First-principles data

1. bare a-InGaZnO<sub>4</sub>, surface Zn atom (bonded to 3 O, and to C and Zn of the adsorbate; 1.5 Å below the adsorbate-free surface's top heavy atom) beside intact adsorbed ZnMe2, surface concentration Γ = 0.86 nm⁻²: r²SCAN on r²SCAN+rVV10 geometries (remark: one small patch, and a learned potential made the glass; at best metastable, as a reacted form is lower) Zn Bader charge (ground state) 1.21 e, QTAIM charge of Zn in the presence of the core hole, including the hole's charge 1.78 e
2. wurtzite ZnO in P63mc, vacancy of O, charge +2: r²SCAN average partial charge from Bader analysis of 3 zinc atoms 2.4 Å away from the defect center 1.20 e, Bader charge on a single Zn atom at 2.5 Å from the defect centre 1.22 e, average partial charge from Bader analysis of 8 oxygen atoms 3.2 Å away from the defect center -1.26 e, Bader charge on a single Zn atom at 3.2 Å from the defect centre 1.29 e, average partial charge from Bader analysis of 3 oxygen atoms 3.3 Å away from the defect center -1.25 e